Computed values

Compound  Space group  Case  Theory  Remark  Result
4H-SiC  P63mc  interstitial Mo, 4H polytype, charge +2, spin 1, about Cs symmetry, nucleus: Mo with 6 C at 2.13 to 2.30 Å and 6 Si at 2.20 to 2.57 Å, part of the defect and with the most spin  r2SCAN on HSE06 geometries  the ground state is unsure  atomic spin population (Voronoi partitioning) 1.035 electrons
monoclinic hafnium(IV) oxide  P2₁/c  nearest-neighbor F_O–S_O pair, charge 0, spin 1/2, on the O site with 3 Hf at a mean 2.08 Å and the O site with 3 Hf at a mean 2.08 Å, about C1 symmetry, nucleus: Hf with 6 O at 2.03 to 2.32 Å and 1 S at 2.40 Å, 4.45 Å from the atom with the most spin  PBEsol on HSE06 geometries  this charge is never the stable one  atomic spin population (Voronoi partitioning) 0.006 electrons
HfZrO4  Pc  C on O's site next to Y on Zr's site, polar orthorhombic phase, Hf and Zr in alternate (001) planes, charge 0, spin 1/2, on the O site with 2 Hf and 1 Zr at a mean 2.11 Å, about C1 symmetry, nucleus: Hf with 6 O at 2.05 to 2.24 Å and 1 C at 2.17 Å, 2.17 Å from the atom with the most spin  DFT-HSE06  this charge is never the stable one  atomic spin population (Voronoi partitioning) -0.008 electrons; PAW-sphere p spin population of the atom -0.001 electrons; integrated d spin density inside the atomic PAW sphere -0.009 electrons